Relaxed structures from a DFT study of SiFI2 adsorbed on Co/Si-terminated CoSi2(110)

They can include metastable forms and reference structures, such as a clean host or a free molecule. Learned potentials proposed many of the starting structures, and made any amorphous part.

A slab (Co30FI2Si61), relaxed in rev-vdW-DF2 with the first 54 atoms held:
94
Lattice="11.3475 0 0 -3.7825 10.6985 0 0 0 25" pbc="T T F"
Co 0 0 6
Si 6.935 0.446 6
Si 9.456 1.337 6
Co 5.043 1.783 6
Si 0.63 2.229 6
Si 3.152 3.12 6
Co -1.261 3.566 6
Si 5.674 4.012 6
Si 8.195 4.904 6
Co 3.783 5.349 6
Si -0.63 5.795 6
Si 1.891 6.687 6
Co -2.522 7.132 6
Si 4.413 7.578 6
Si 6.935 8.47 6
Co 2.522 8.915 6
Si -1.891 9.361 6
Si 0.63 10.253 6
Si 1.261 0.446 7.891
Co 8.195 0.892 7.891
Si 3.783 1.337 7.891
Si 6.304 2.229 7.891
Co 1.891 2.675 7.891
Si 8.826 3.12 7.891
Si 0 4.012 7.891
Co 6.935 4.458 7.891
Si 2.522 4.904 7.891
Si 5.043 5.795 7.891
Co 0.63 6.241 7.891
Si 7.565 6.687 7.891
Si -1.261 7.578 7.891
Co 5.674 8.024 7.891
Si 1.261 8.47 7.891
Si 3.782 9.361 7.891
Co -0.63 9.807 7.891
Si 6.304 10.253 7.891
Co 0 0 9.783
Si 6.935 0.446 9.783
Si 9.456 1.337 9.783
Co 5.043 1.783 9.783
Si 0.63 2.229 9.783
Si 3.152 3.12 9.783
Co -1.261 3.566 9.783
Si 5.674 4.012 9.783
Si 8.195 4.904 9.783
Co 3.783 5.349 9.783
Si -0.63 5.795 9.783
Si 1.891 6.687 9.783
Co -2.522 7.132 9.783
Si 4.413 7.578 9.783
Si 6.935 8.47 9.783
Co 2.522 8.915 9.783
Si -1.891 9.361 9.783
Si 0.63 10.253 9.783
Co 8.196 0.879 11.61
Co 6.934 4.461 11.608
Co 5.672 8.024 11.595
Si 1.246 0.436 11.699
Si 3.797 1.338 11.679
Si 6.307 2.228 11.68
Co 1.887 2.676 11.708
Si 8.816 3.11 11.692
Si -0.025 4.007 11.702
Si 2.538 4.894 11.676
Si 5.038 5.787 11.693
Co 0.624 6.244 11.696
Si 7.561 6.69 11.705
Si -1.284 7.579 11.7
Si 1.284 8.494 11.707
Si 3.756 9.355 11.727
Co -0.627 9.806 11.678
Si 6.305 10.244 11.703
Si 1.972 6.69 13.423
Co 5.066 1.792 13.539
Si 0.536 2.19 13.495
Si 3.251 3.167 13.499
Si -0.732 5.76 13.5
Si 4.514 7.591 13.519
Si -1.945 9.346 13.512
Si 0.685 10.283 13.514
Si 6.988 0.476 13.558
Si 9.373 1.299 13.585
Co 10.044 3.548 13.565
Si 5.726 4.03 13.561
Si 8.112 4.876 13.578
Co 3.788 5.388 13.639
Co 8.791 7.132 13.573
Si 6.843 8.436 13.599
Co 7.535 10.675 13.573
Co 2.54 8.885 13.663
Si 3.614 5.778 15.813
I 2.722 8.34 16.231
F 2.48 5.032 16.695
I 5.614 5.687 17.298

A slab (Co30FI2Si61), relaxed in rev-vdW-DF2 with the first 54 atoms held:
94
Lattice="11.3475 0 0 -3.7825 10.6985 0 0 0 25" pbc="T T F"
Co 0 0 6
Si 6.935 0.446 6
Si 9.456 1.337 6
Co 5.043 1.783 6
Si 0.63 2.229 6
Si 3.152 3.12 6
Co -1.261 3.566 6
Si 5.674 4.012 6
Si 8.195 4.904 6
Co 3.783 5.349 6
Si -0.63 5.795 6
Si 1.891 6.687 6
Co -2.522 7.132 6
Si 4.413 7.578 6
Si 6.935 8.47 6
Co 2.522 8.915 6
Si -1.891 9.361 6
Si 0.63 10.253 6
Si 1.261 0.446 7.891
Co 8.195 0.892 7.891
Si 3.783 1.337 7.891
Si 6.304 2.229 7.891
Co 1.891 2.675 7.891
Si 8.826 3.12 7.891
Si 0 4.012 7.891
Co 6.935 4.458 7.891
Si 2.522 4.904 7.891
Si 5.043 5.795 7.891
Co 0.63 6.241 7.891
Si 7.565 6.687 7.891
Si -1.261 7.578 7.891
Co 5.674 8.024 7.891
Si 1.261 8.47 7.891
Si 3.782 9.361 7.891
Co -0.63 9.807 7.891
Si 6.304 10.253 7.891
Co 0 0 9.783
Si 6.935 0.446 9.783
Si 9.456 1.337 9.783
Co 5.043 1.783 9.783
Si 0.63 2.229 9.783
Si 3.152 3.12 9.783
Co -1.261 3.566 9.783
Si 5.674 4.012 9.783
Si 8.195 4.904 9.783
Co 3.783 5.349 9.783
Si -0.63 5.795 9.783
Si 1.891 6.687 9.783
Co -2.522 7.132 9.783
Si 4.413 7.578 9.783
Si 6.935 8.47 9.783
Co 2.522 8.915 9.783
Si -1.891 9.361 9.783
Si 0.63 10.253 9.783
Co 1.887 2.674 11.61
Co 0.628 6.252 11.594
Co -0.634 9.803 11.609
Si 1.258 0.444 11.684
Co 8.205 0.899 11.664
Si 3.774 1.333 11.693
Si 6.29 2.2 11.69
Si 8.873 3.101 11.702
Si -0.016 4.009 11.724
Co 6.928 4.448 11.732
Si 2.496 4.899 11.683
Si 5.019 5.792 11.697
Si 7.57 6.705 11.68
Si -1.274 7.588 11.698
Co 5.673 8.023 11.711
Si 1.263 8.472 11.706
Si 3.762 9.376 11.697
Si 6.318 10.264 11.683
Si 8.324 4.931 13.365
Co 0.018 0.008 13.547
Si 6.917 0.448 13.529
Si 9.499 1.344 13.529
Si 5.526 3.954 13.466
Co 3.703 5.336 13.534
Si -0.529 5.882 13.536
Si 4.287 7.56 13.468
Si 7.04 8.503 13.497
Co 5.018 1.748 13.566
Si 0.702 2.233 13.558
Si 3.067 3.071 13.608
Si 1.797 6.686 13.613
Co 2.482 8.937 13.578
Si -1.835 9.377 13.576
Si 0.528 10.218 13.571
Co -1.235 3.607 13.672
Co -2.5 7.104 13.652
Si 8.594 6.427 15.732
I -1.32 4.177 16.249
I 6.269 5.385 16.31
F -2.469 7.273 17.075

A slab (Co30FI2Si61), relaxed in rev-vdW-DF2 with the first 54 atoms held:
94
Lattice="11.3475 0 0 -3.7825 10.6985 0 0 0 25" pbc="T T F"
Co 0 0 6
Si 6.935 0.446 6
Si 9.456 1.337 6
Co 5.043 1.783 6
Si 0.63 2.229 6
Si 3.152 3.12 6
Co -1.261 3.566 6
Si 5.674 4.012 6
Si 8.195 4.904 6
Co 3.783 5.349 6
Si -0.63 5.795 6
Si 1.891 6.687 6
Co -2.522 7.132 6
Si 4.413 7.578 6
Si 6.935 8.47 6
Co 2.522 8.915 6
Si -1.891 9.361 6
Si 0.63 10.253 6
Si 1.261 0.446 7.891
Co 8.195 0.892 7.891
Si 3.783 1.337 7.891
Si 6.304 2.229 7.891
Co 1.891 2.675 7.891
Si 8.826 3.12 7.891
Si 0 4.012 7.891
Co 6.935 4.458 7.891
Si 2.522 4.904 7.891
Si 5.043 5.795 7.891
Co 0.63 6.241 7.891
Si 7.565 6.687 7.891
Si -1.261 7.578 7.891
Co 5.674 8.024 7.891
Si 1.261 8.47 7.891
Si 3.782 9.361 7.891
Co -0.63 9.807 7.891
Si 6.304 10.253 7.891
Co 0 0 9.783
Si 6.935 0.446 9.783
Si 9.456 1.337 9.783
Co 5.043 1.783 9.783
Si 0.63 2.229 9.783
Si 3.152 3.12 9.783
Co -1.261 3.566 9.783
Si 5.674 4.012 9.783
Si 8.195 4.904 9.783
Co 3.783 5.349 9.783
Si -0.63 5.795 9.783
Si 1.891 6.687 9.783
Co -2.522 7.132 9.783
Si 4.413 7.578 9.783
Si 6.935 8.47 9.783
Co 2.522 8.915 9.783
Si -1.891 9.361 9.783
Si 0.63 10.253 9.783
Co 1.892 2.662 11.609
Co 0.628 6.245 11.608
Co -0.632 9.807 11.596
Si 1.234 0.44 11.727
Co 8.199 0.89 11.68
Si 3.783 1.329 11.703
Si 6.289 2.219 11.699
Si 8.84 3.122 11.679
Si 0.002 4.011 11.68
Co 6.929 4.458 11.708
Si 2.511 4.893 11.692
Si 5.018 5.79 11.702
Si 7.581 6.676 11.676
Si -1.267 7.57 11.693
Co 5.668 8.027 11.695
Si 1.257 8.473 11.705
Si 3.759 9.361 11.701
Si 6.328 10.277 11.707
Si 7.013 8.472 13.423
Si 6.878 0.43 13.511
Si 9.513 1.369 13.512
Co -1.238 3.576 13.539
Si 5.578 3.972 13.495
Si 8.294 4.949 13.5
Si 4.313 7.544 13.502
Si -1.792 9.374 13.52
Co 5.012 1.759 13.573
Si 0.685 2.259 13.559
Si 3.068 3.083 13.585
Co 3.74 5.332 13.565
Si -0.579 5.814 13.562
Si 1.807 6.659 13.577
Co -2.517 7.171 13.639
Co 2.488 8.913 13.574
Si 0.54 10.219 13.598
Co -3.765 10.667 13.663
Si 8.652 7.56 15.813
I 7.755 10.119 16.233
F 7.518 6.808 16.691
I -0.698 7.471 17.303

A slab (Co30FI2Si61), relaxed in rev-vdW-DF2 with the first 54 atoms held:
94
Lattice="11.3475 0 0 -3.7825 10.6985 0 0 0 25" pbc="T T F"
Co 0 0 6
Si 6.935 0.446 6
Si 9.456 1.337 6
Co 5.043 1.783 6
Si 0.63 2.229 6
Si 3.152 3.12 6
Co -1.261 3.566 6
Si 5.674 4.012 6
Si 8.195 4.904 6
Co 3.783 5.349 6
Si -0.63 5.795 6
Si 1.891 6.687 6
Co -2.522 7.132 6
Si 4.413 7.578 6
Si 6.935 8.47 6
Co 2.522 8.915 6
Si -1.891 9.361 6
Si 0.63 10.253 6
Si 1.261 0.446 7.891
Co 8.195 0.892 7.891
Si 3.783 1.337 7.891
Si 6.304 2.229 7.891
Co 1.891 2.675 7.891
Si 8.826 3.12 7.891
Si 0 4.012 7.891
Co 6.935 4.458 7.891
Si 2.522 4.904 7.891
Si 5.043 5.795 7.891
Co 0.63 6.241 7.891
Si 7.565 6.687 7.891
Si -1.261 7.578 7.891
Co 5.674 8.024 7.891
Si 1.261 8.47 7.891
Si 3.782 9.361 7.891
Co -0.63 9.807 7.891
Si 6.304 10.253 7.891
Co 0 0 9.783
Si 6.935 0.446 9.783
Si 9.456 1.337 9.783
Co 5.043 1.783 9.783
Si 0.63 2.229 9.783
Si 3.152 3.12 9.783
Co -1.261 3.566 9.783
Si 5.674 4.012 9.783
Si 8.195 4.904 9.783
Co 3.783 5.349 9.783
Si -0.63 5.795 9.783
Si 1.891 6.687 9.783
Co -2.522 7.132 9.783
Si 4.413 7.578 9.783
Si 6.935 8.47 9.783
Co 2.522 8.915 9.783
Si -1.891 9.361 9.783
Si 0.63 10.253 9.783
Co 1.889 2.673 11.591
Co 0.633 6.223 11.608
Co -0.634 9.81 11.613
Si 1.256 0.437 11.696
Co 8.186 0.891 11.729
Si 3.778 1.336 11.7
Si 6.278 2.244 11.69
Si 8.847 3.159 11.699
Si -0.02 4.002 11.729
Co 6.946 4.461 11.671
Si 2.524 4.892 11.704
Si 5.033 5.775 11.697
Si 7.586 6.688 11.684
Si -1.259 7.577 11.682
Co 5.672 8.025 11.711
Si 1.236 8.454 11.676
Si 3.76 9.35 11.697
Si 6.323 10.238 11.68
Si 9.572 1.391 13.362
Si 6.784 0.397 13.466
Si 0.76 2.228 13.538
Si 5.646 3.998 13.522
Si 8.246 4.925 13.523
Co -2.493 7.14 13.546
Si 4.306 7.514 13.468
Si 7.041 8.503 13.5
Co 2.452 8.872 13.532
Co 5.004 1.789 13.566
Si 3.06 3.083 13.588
Co 3.759 5.309 13.578
Si -0.57 5.829 13.56
Si 1.808 6.624 13.6
Si -1.837 9.391 13.574
Si 0.535 10.227 13.604
Co -0.001 0.034 13.651
Co -1.226 3.543 13.672
Si 10.711 0.39 15.728
I -0.954 3.037 16.251
I 4.46 10.426 16.293
F -3.677 10.608 17.078

A slab (Co30FI2Si61), relaxed in rev-vdW-DF2 with the first 54 atoms held:
94
Lattice="11.3475 0 0 -3.7825 10.6985 0 0 0 25" pbc="T T F"
Co 0 0 6
Si 6.935 0.446 6
Si 9.456 1.337 6
Co 5.043 1.783 6
Si 0.63 2.229 6
Si 3.152 3.12 6
Co -1.261 3.566 6
Si 5.674 4.012 6
Si 8.195 4.904 6
Co 3.783 5.349 6
Si -0.63 5.795 6
Si 1.891 6.687 6
Co -2.522 7.132 6
Si 4.413 7.578 6
Si 6.935 8.47 6
Co 2.522 8.915 6
Si -1.891 9.361 6
Si 0.63 10.253 6
Si 1.261 0.446 7.891
Co 8.195 0.892 7.891
Si 3.783 1.337 7.891
Si 6.304 2.229 7.891
Co 1.891 2.675 7.891
Si 8.826 3.12 7.891
Si 0 4.012 7.891
Co 6.935 4.458 7.891
Si 2.522 4.904 7.891
Si 5.043 5.795 7.891
Co 0.63 6.241 7.891
Si 7.565 6.687 7.891
Si -1.261 7.578 7.891
Co 5.674 8.024 7.891
Si 1.261 8.47 7.891
Si 3.782 9.361 7.891
Co -0.63 9.807 7.891
Si 6.304 10.253 7.891
Co 0 0 9.783
Si 6.935 0.446 9.783
Si 9.456 1.337 9.783
Co 5.043 1.783 9.783
Si 0.63 2.229 9.783
Si 3.152 3.12 9.783
Co -1.261 3.566 9.783
Si 5.674 4.012 9.783
Si 8.195 4.904 9.783
Co 3.783 5.349 9.783
Si -0.63 5.795 9.783
Si 1.891 6.687 9.783
Co -2.522 7.132 9.783
Si 4.413 7.578 9.783
Si 6.935 8.47 9.783
Co 2.522 8.915 9.783
Si -1.891 9.361 9.783
Si 0.63 10.253 9.783
Co 1.896 2.679 11.609
Co 0.633 6.23 11.594
Co -0.627 9.807 11.61
Si 1.27 0.45 11.693
Co 8.185 0.884 11.663
Si 3.785 1.339 11.684
Si 6.291 2.217 11.683
Si 8.846 3.106 11.697
Si -0.003 4.009 11.706
Co 6.935 4.459 11.711
Si 2.536 4.894 11.699
Si 5.038 5.777 11.68
Si 7.589 6.69 11.697
Si -1.235 7.583 11.683
Co 5.68 8.034 11.732
Si 1.277 8.473 11.724
Si 3.735 9.381 11.702
Si 6.318 10.282 11.69
Si 4.283 7.552 13.363
Si 6.892 0.439 13.53
Si 9.472 1.334 13.53
Co 5.026 1.775 13.547
Si 5.57 3.979 13.498
Si 8.32 4.92 13.468
Si 1.79 6.599 13.536
Co -2.441 7.144 13.533
Si 7.083 8.527 13.467
Co 0.025 0.035 13.565
Si 0.733 2.263 13.571
Si 3.097 3.104 13.577
Co -1.221 3.543 13.578
Si -0.536 5.794 13.613
Si -1.807 9.41 13.608
Si 0.559 10.249 13.558
Co 3.762 5.378 13.654
Co 2.494 8.874 13.672
Si 4.02 6.063 15.73
I 6.346 7.138 16.288
I 2.578 8.305 16.25
F 3.762 5.222 17.082
